Simulation summary

Compound & Space group & System & Functional & Remark & Result & measured \\
\hline
Ca$_{2}$TaO$_{4}$ & I4/mmm, no. 139 & - & DFT-HSE06 & - & formation energy -2.81 eV/atom & - \\
Ti$_{4}$MoIr$_{3}$ & I4/mmm, no. 139 & - & DFT-PBEsol & - & lowest optical phonon at the zone centre (negative if imaginary) 100.8 cm⁻¹ & - \\
In4BiTe3 & I4/mmm & - & DFT-PBEsol & - & density of states within about 0.2 eV of the Fermi level 0.362 states/eV per atom & - \\
Ca3SiO & Pnma & -0.5% biaxial strain in the (010) plane & N12 & doubtful & energy relative to the unstrained cell 0.554 meV/atom; mean in-plane stress, positive in tension -0.780 GPa & - \\
Ga$_{4}$SSe$_{3}$Te$_{2}$ & R3m, no. 160 & - & vdW-DF-cx & doubtful: it includes the strain energy of another functional's geometry & formation energy -0.40 eV/atom & - \\
SrB$_{2}$O$_{4}$ & Cccm, no. 66 & - & r2SCAN-L & - & hole mass (harmonic mean over directions) 2.306 m_e; median energy of the optical transitions 13.62 eV & - \\
SrCd2Br6 & C2/m & - & DFT-PBEsol & - & hole mass (harmonic mean over directions) 1.644 m_e & - \\
TaWCo$_{3}$ & Cc, no. 9 & - & DFT-HSE06 & - & calculated band gap 0.00 eV & - \\
Ag$_{2}$CuTiSe$_{4}$ & I$\bar{4}$, no. 82 & - & DFT-r2SCAN & - & density of states within about 0.2 eV of the Fermi level 0.774 states/eV per atom & - \\
Cd$_{3}$Zn$_{3}$Se$_{5}$Te & P3m1, no. 156 & under biaxial strain of -0.8% in the (0001) plane & DFT-r2SCAN & - & mean electron effective mass 0.11 m_e & - \\
Al$_{2}$Te$_{5}$ & C2/m, no. 12 & - & DFT-HSE06 & - & calculated band gap 0.00 eV & - \\
Ba2GaSnP & No. 11 & - & SevenNet-0 (machine-learned potential) & - & shear modulus (Hill average) 12.39 GPa; Young's modulus (Hill average) 32.47 GPa; Poisson's ratio (Hill average) 0.311; longitudinal speed of sound in a polycrystal 3.126 km/s; transverse speed of sound in a polycrystal 1.638 km/s; elastic Debye temperature 165.9 K & - \\
Zr$_{3}$NbFe$_{2}$ & P4/mmm, no. 123 & - & SevenNet-0 (machine-learned potential) & - & volume 17.9 Å³/atom & - \\
Mg$_{2}$RhAl$_{3}$ & R$\bar{3}$m, no. 166 & at 5 gigapascals & DFT-r2SCAN & - & volume 15.9 Å³/atom & - \\
MnPt$_{7}$Si$_{2}$ & I4/mmm, no. 139 & uniaxially strained by -3% along [001] & PET-OMat-S (machine-learned potential) & - & volume 15.4 Å³/atom & - \\
C$_{6}$H$_{14}$N$_{2}$ & P2$_{1}$/c, no. 14 & under biaxial strain of +1.5% in the (001) plane & DD-PBE0 & - & calculated band gap 7.87 eV & - \\
Cu$_{2}$CdSnS$_{4}$ & C2, no. 5 & - & rev-vdW-DF2 & - & reflectance at 589 nm 33.34 %; refractive index at 589 nm 2.788; extinction coefficient at 589 nm 1.543; refractive index at 193 nm 1.520; extinction coefficient at 193 nm 1.974 & - \\
NiBiNO & P4/nmm, no. 129 & at 12 gigapascals & DFT-r2SCAN & - & reflectance at 589 nm 30.77 %; refractive index at 589 nm 3.055; extinction coefficient at 589 nm 1.099; refractive index at 193 nm 2.284; extinction coefficient at 193 nm 2.226 & - \\
CuNCO & P2$_{1}$/m, no. 11 & under biaxial strain of -1.5% in the (001) plane & r2SCAN+D3(BJ) & - & mean electron effective mass 1.06 m_e & - \\
Ta$_{2}$CoNiSi$_{4}$ & Pm, no. 6 & - & DFT-r2SCAN & - & density 9.493 g/cm³; mean distance to the nearest neighbour 2.393 Å; lattice constant a 4.935 Å; lattice constant b 3.808 Å; lattice constant c 6.000 Å; β of the conventional cell 113.3 ° & - \\
Zr$_{2}$Ti$_{4}$GeAs$_{2}$ & Amm2, no. 38 & at 4.5 gigapascals & DFT-r2SCAN & - & longest distance from Ti to its first shell of neighbours 3.154 Å; change in volume -3.121 % & - \\
Ti$_{5}$Ta & P$\bar{6}$2m, no. 189 & - & PET-OMAD-S (machine-learned potential) & - & elastic constant C44 44.48 GPa; Poisson's ratio (Hill average) 0.311; longitudinal speed of sound in a polycrystal 5.326 km/s; transverse speed of sound in a polycrystal 2.792 km/s; elastic Debye temperature 362.3 K & - \\
Li$_{5}$HF$_{4}$ & R$\bar{3}$m, no. 166 & under biaxial strain of +3% in the (0001) plane & SG4 & - & mean electron effective mass 0.74 m_e & - \\
cubic perovskite CaTiO$_{3}$ & - & - & HSEsol & - & onset of strong absorption (10 per μm) 4.126 eV; reflectance at 589 nm 14.43 %; refractive index at 589 nm 2.225; extinction coefficient at 589 nm 0.000; refractive index at 193 nm 2.105; extinction coefficient at 193 nm 1.500 & CaTiO3 (perovskite, Pnma): refractive index 2.34 (at 589 nm) \\
MgZrIrCo & F$\bar{4}$3m, no. 216 & - & DFT-r2SCAN & - & density of states within about 0.4 eV of the Fermi level 0.405 states/eV per atom & - \\
TaNiSi3 & Cmmm & - & PET-OMat-S (machine-learned potential) & - & formation energy -0.22 eV/atom & - \\
MgHg$_{2}$ZnTe$_{4}$ & P$\bar{4}$m2, no. 115 & uniaxially strained by +1% along [001] & DFT-PBEsol & - & volume 32.5 Å³/atom & - \\
IrSi & Pm$\bar{3}$m, no. 221 & - & WC & - & density of states within about 0.2 eV of the Fermi level 1.152 states/eV per atom; mean Fermi velocity 3.242 10⁵ m/s & - \\
Co4AlB & I422 & spins 120° spiral & DFT-PBEsol & - & mean distance to the nearest neighbour 2.230 Å & - \\
Sr$_{5}$Ga$_{5}$Pb & P$\bar{6}$m2, no. 187 & - & DFT-PBEsol & - & volume 27.0 Å³/atom & - \\
Sn$_{5}$Ge$_{10}$Pb & P3m1, no. 156 & under biaxial strain of -2% in the (0001) plane & DFT-r2SCAN & - & density of states within about 0.4 eV of the Fermi level 0.113 states/eV per atom; mean in-plane stress, positive in tension -2.679 GPa & - \\
Fe5Ga & Cmmm & - & DFT-r2SCAN & - & calculated band gap 0.00 eV & - \\